Task: estimate the a learned potential, on a structure that the potential relaxed and DFT didn't result for Zr$_3$Ga$_2$Ge$_3$Te (Pmmn).
Answer: MLIP-relaxed volume (no DFT relaxation) 19.02 Å³ per atom, MLIP formation energy (MLIP-relaxed structure, no DFT relaxation) -0.717 eV atom⁻¹ and MLIP energy above competing phases (MLIP-relaxed structure, no DFT relaxation) 22 meV/atom

Q: What does a learned potential, on a structure that the potential relaxed and DFT didn't give for LaBi$_8$Fe$_7$B$_{16}$O$_{48}$ (P-1)?
A: The MLIP-relaxed volume (no DFT relaxation) is 10.94 Å³ per atom, the MLIP formation energy (MLIP-relaxed structure, no DFT relaxation) is -2.163 eV atom⁻¹ and the MLIP energy above competing phases (MLIP-relaxed structure, no DFT relaxation) is 39 meV/atom.